amorphous oxide with a metal composition of In:Ga:Zn = 10:1:1, O atom (bonded to 3 In and 1 Ga at 2.01 to 2.20 Å), sample 3, generated by quenching, no defect introduced by r2SCAN (remark: such values missed their lab check; a learned potential made the glass) => NQCC C_Q for ¹⁷O -1.94 MHz, EFG tensor asymmetry 0.89
electron-impact ion-pair formation from gas-phase GeCl₃(NC₄H₈) yielding GeCl₃⁻ and rearranged NC₄H₈⁺, ligand: pyrrolidino by B2GP-PLYP-D3(BJ)//ωB97X-D3(BJ) (remark: not checked against measurements) => thermodynamic energy threshold E_thr at 0 K 4.53 eV
Ir(111)-(2×2)-O (θ = 1/4, fcc sites), N atom (bonded to 2 C and Ti; one of 2 alike) of intact adsorbed Ti(NMe2)4, θ = 0.98 nm⁻² by r²SCAN+rVV10 (remark: partly dissociated, with a bond stretched by over 18%) => internuclear distance of the nitrogen-carbon bond 1.45 Å, internuclear distance of the nitrogen-titanium bond 1.93 Å, height along the surface normal, measured from the adsorbate-free slab's topmost heavy atom 2.6 Å
amorphous oxide with a metal composition of In:Ga:Zn = 4:2:3, O atom (bonded to 2 In and 1 Ga; to 2 In and 2 Ga without the defect; 2.04 Å from the defect) at an O vacancy (charge +2; the missing O was bonded to 2 In, 1 Ga and 1 Zn; nearest metals Zn at 2.0 Å, In at 2.3 Å, In at 2.4 Å, Ga at 2.5 Å and Ga at 2.7 Å) by LAK on r²SCAN geometries (remark: such values missed their lab check; a learned potential made the glass) => NQCC C_Q for ¹⁷O 4.73 MHz
gaseous MoCp2Br2, name: dibromobis(cyclopentadienyl)molybdenum by r²SCAN-D4//ωB97X-D3(BJ) (remark: not checked against measurements) => IP_vert 6.59 eV, adiabatic ionization energy (AIE) 6.43 eV, vertical electron affinity 0.44 eV, EA (adiabatic, anion made up of loosely associated fragments) 1.78 eV, vertical electron detachment energy of the weakly bound anionic fragment complex 3.09 eV
gaseous BBr3(thf), name: tribromo(tetrahydrofuran)boron by ωB97X-D3(BJ) => ZPE 3.472 eV
gaseous Mg(OH)(OtBu), name: (tert-butoxo)(hydroxo)magnesium by ωB97X-D3(BJ) => distance between the central Mg atom and a coordinating O atom 1.762 Å, angle O-Mg-O 180 deg
m-HfO₂, N-In pair (N_O–In_Hf), charge state +1, 3-fold coordinated O site, C1 symmetry by PBEsol at r²SCAN's lattice => N–O bond length at the defect 1.394 Å
amorphous InGaZnO4 of low density (5.24 g/cm³), In atom (bonded to 5 O; 3.58 Å from the defect) at interstitial H (charge +1; as a hydroxyl; nearest metals Zn at 2.4 Å, Zn at 2.5 Å, In at 2.7 Å, Ga at 3.5 Å and In at 3.6 Å) by r2SCAN (remark: such values missed their lab check, which had only other elements; a learned potential made the glass) => C_Q(¹¹⁵In) 325 MHz, EFG tensor asymmetry 0.69
amorphous In2O3, In atom (with a share of the trapped electrons; neighbours O at 2.11, 2.11, 2.17 and 2.22 Å; nearest metal In at 3.11 Å; 1.99 Å from the defect) at an O vacancy (charge 0; the missing O was bonded to 4 In; nearest metals In at 2.0 Å, In at 2.0 Å, In at 2.4 Å, In at 2.7 Å and In at 4.0 Å) by HSE06 ΔSCF on r²SCAN geometries (remark: not checked against measurements; a learned potential made the glass; it may ionize in a larger cell) => In 3d XPS binding energy shift vs. the mean over In atoms in the defect-free film -0.49 eV
reaction IrCl₃Br(g) + e⁻ → IrCl₃⁺(g) + Br(g) + 2e⁻ by CCSD(T)//ωB97X-D3(BJ) (remark: not checked against measurements; includes a large, rough spin-orbit shift; a ground state's spin is unsure) => thermodynamic energy threshold E_thr at 0 K 11.10 eV
the gas-phase protolysis Mo(CH2CHCH2)Cp(CO)2 + CH3OH → Mo(CH2CHCH2)(CH3O)(CO)2 + CpH by ωB97X-D3(BJ) => Mo-O bond length in the first product (bond formed by the reaction) 1.88 Å, Mayer bond order of the first product's new molybdenum–oxygen bond 0.88, Hirshfeld charge of Mo in the first product 0.54 e, d(H–C) of the new bond in the second product 1.11 Å, Mayer bond order (MBO) of the newly formed H–C bond in the second product 0.92
WSi2 [I4/mmm], slip by [100] on (011), between atomic planes 0.97 Å apart, under 2% tensile biaxial strain in the plane by PBEsol on r²SCAN geometries (remark: not checked against measurements) => γus (normal relaxation only) 1994 mJ/m²
isolated Cr⁰–Bi⁰ atom pair, for the lowest-energy unrestricted determinant found by scalar-relativistic r²SCAN => ⟨S²⟩ at 1.3 Å 8.78, ⟨S²⟩ at 1.4 Å 8.78, ⟨S²⟩ at 1.5 Å 8.91, ⟨S²⟩ at 1.6 Å 8.92, ⟨S²⟩ at 1.8 Å 4.37, ⟨S²⟩ at 2 Å 4.70
zinc-blende GeSi, O at an interstitial site (Oᵢ), ordered model, charge q = 0, n_def = 1×10²⁰ cm⁻³ by r²SCAN + T-matrix and Boltzmann transport (remark: this method missed its lab check; the real, disordered material conducts heat much less well; rough, as an atom is too loosely held to be harmonic) => avg. phonon-defect scattering rate (ΔIFC only, f = 0.5 THz) 0.0020 ns⁻¹, avg. phonon-defect scattering rate (ΔIFC only, f = 1 THz) 0.080 ns⁻¹, avg. phonon-defect scattering rate (ΔIFC only, f = 1.5 THz) 85 ns⁻¹, avg. phonon-defect scattering rate (ΔIFC only, f = 2 THz) 7.8 ns⁻¹, avg. phonon-defect scattering rate (ΔIFC only, f = 3 THz) 47 ns⁻¹, avg. phonon-defect scattering rate (ΔIFC only, f = 4 THz) 29 ns⁻¹
gaseous Co(CO)(NO)(CNMe), name: carbonyl(methyl isocyanide)(nitrosyl)cobalt by binary-encounter-Bethe (BEB) theory on Hartree-Fock orbitals with an ωB97M-V threshold (remark: not checked against measurements; its ionization threshold is unsure; Hartree-Fock's electronic state may differ from DFT's; spin-contaminated) => total electron-impact ionization cross section at the peak 13.5 Å², incident electron energy at maximum ionization cross section 97 eV
gaseous RuOBr, name: bromooxoruthenium by ωB97M-V//ωB97X-D3(BJ) (remark: a ground state's spin is unsure) => doublet-state electronic energy with respect to the quartet state -0.02 eV
ZB AlN containing 16.7% magnesium and 16.7% titanium (cation basis), fully relaxed, single Al₃₂Mg₈Ti₈N₄₈ SQS by r2SCAN (remark: not checked against measurements) => energy referenced to the wurtzite polymorph 48.0 meV per formula unit
RuAl [#221], Pt substituting for Al (Pt_Al) by r2SCAN (remark: not checked against measurements) => formation energy above that of the most favorable Pt site, at the Ru-rich extreme where the formation energy of a native defect falls to zero 1.44 eV, formation energy above that of the most favorable Pt site, at the Al-rich extreme where the formation energy of a native defect falls to zero 3.34 eV, defect formation energy relative to the lowest-energy Pt site, with chemical potentials halfway between their extremes 2.39 eV
reaction Ru(C2H5)Cp(CO)2* → RuCp(CO)2* + C2H5* on Ru(0001) precovered with 3.8 NH per nm², periodic surface cell of 1.59 square nanometres by rev-vdW-DF2 => stretched Ru-C bond length in the TS geometry (bond breaking) 2.55 Å, magnitude of the imaginary vibrational wavenumber at the saddle point, slab kept rigid 272 cm-1, q_Bader(ads) at the TS -0.96 e, ZPE correction to the forward barrier -0.11 eV
gaseous WF6(NMe3), name: hexafluoro(trimethylamine)tungsten by ωB97M-V without VV10//ωB97X-D3(BJ) (remark: not checked against measurements) => mean static electronic polarizability volume α′ 14.1 Å^3
gas-phase reaction Si(CH3)2(N(CH3)2)2 + Si(NH2)4 → Si(CH3)2(NH2)(N(CH3)2) + Si(NH2)3(N(CH3)2), second reactant: a molecular model of an amino group; surface modeled: silicon nitride by ωB97X-D3(BJ) => molar entropy of the transition structure for elementary step 1 of 2 on the singlet PES relative to the separated reactants (298 K, 1 bar) -214.4 J/(mol K), zero-point correction to the barrier measured from the separated reactants for step 1 of 2 on the singlet pathway 13.1 kJ mol⁻¹
a 2-atom Mn cluster on bare GaN(10-10), unreacted with the surface by rev-vdW-DF2 (remark: the same calculation in r2SCAN+rVV10 missed its lab check) => energy of the heaped or upright form less the flat-lying form 1.58 eV
Si3Ge (P-4m2) with Sb on 0.694% of the Si sites (2.5×10²⁰ cm⁻³), ordered alloy, periodic array of neutral dopants, site beside 2 Si and 2 Ge, at the undoped r2SCAN lattice, site symmetry mm2, no spin-orbit coupling by LAK on r²SCAN geometries (remark: the same calculation in HSE06 missed its lab check; another form is close in energy, and other methods may prefer it) => calculated doping-induced band gap change between the host-like band edges -0.015 eV
2-ML-thick Nb film grown pseudomorphically on Ta(110) by RPBE (remark: the added element's arrangement is assumed) => E_vac − EF 4.33 eV
TiN(100) (clean surface), reaction [C6H18NSi2]* + Ru(EtCp)2 → EtCp* + [C6H18NSi2]Ru(EtCp) (Ru(EtCp)2 = bis(ethylcyclopentadienyl)ruthenium) at a full inhibitor layer of hexamethyldisilazane (bound by SiMe3(NHSiMe3) → Si2C6H18N* + ½ H2; 1.7 per nm²), A = 1.78 nm², P = 10 Pa by transition-state theory on rev-vdW-DF2//r²SCAN+rVV10 (remark: not checked against measurements; from a constrained structure, not a true saddle; its electronic state is in doubt; with estimated vibrations) => log10 of the first-order rate constant for reaction of the adsorbed species, in s⁻¹, at 250 °C -46.9
O atom loss from gaseous GeOCl to form GeCl by B2GP-PLYP-D3(BJ)//ωB97X-D3(BJ) (remark: not checked against measurements) => bond strength (BDE, 0 K) 3.86 eV
reaction MoH2(Cp)* → MoH2* + (Cp)* on Mo(111) by harmonic transition-state theory on optB88-vdW//rev-vdW-DF2 (remark: the same calculation in rev-vdW-DF2 missed its lab check on barriers) => 200 °C forward rate constant, log10(k/s⁻¹) 4.3, 300 °C forward rate constant, log10(k/s⁻¹) 5.7, 400 °C forward rate constant, log10(k/s⁻¹) 6.8, log10 of the reverse rate constant in s⁻¹ at 300 °C, per site at unit coverages 5.4
butanal adsorbed on amorphous SiO2 with 2.1 OSiMe3 and 2.1 OH per nm², undissociated, 0.69 molecules/nm² by r²SCAN+rVV10 (remark: one small patch, and a learned potential made the glass; the surface is metastable, as it has a lower form; at best metastable, as a reacted form is lower in r2SCAN+rVV10) => net QTAIM charge of the adsorbate 0.03 e, vacuum-level change caused by the adsorbate -0.41 eV
amorphous Si₂N₂O functionalized with NH₂ at 1.7/nm², OH at 3.4/nm² and NH at 3.4/nm², reaction O-H* + HfCl4 → O-HfCl3* + HCl, A = 1.18 nm², P = 10 Pa by transition-state theory on HSE06-D3(BJ)//r²SCAN+rVV10 (remark: r2SCAN+rVV10 missed its lab check on sticking probabilities; includes a surface proton's move; its edge-sharing tetrahedra may be unusually reactive; one patch of a glass that a learned potential made; the adsorbed by-product has given its proton to another atom; the saddle may be that of another motion; the slab has a lower form) => log10 of the net rate per site in s⁻¹ at 150 °C, ignoring competing reactions -0.3, log10 of the net rate per site in s⁻¹ at 250 °C, ignoring competing reactions 2.7, log10 of the net rate per site in s⁻¹ at 350 °C, ignoring competing reactions 3.9, log10 of the net rate per site in s⁻¹ at 450 °C, ignoring competing reactions 4.0
ZrO₂:Mg (3.12 cat%) in the monoclinic P21/c phase with compensating V_O on 1.56% of sites, lattice-matched to the polar phase's (001) plane under +2% biaxial strain, own minimum-energy orientation, cation disorder from a single Zr₃₁MgO₆₃ SQS by LDA (remark: not checked against measurements) => energy relative to the polar orthorhombic Pca2_1 film -70.2 meV per formula unit
gas-phase abstraction from WF₆ by CH₃ to form WF₅ and CH₃F by ωB97X-D3(BJ) => reacting W-F bond length in reactant 1 1.84 Å, Mayer bond index for the W-F bond that reacts in the first reactant 1.09, W Hirshfeld charge (first reactant) 0.99 e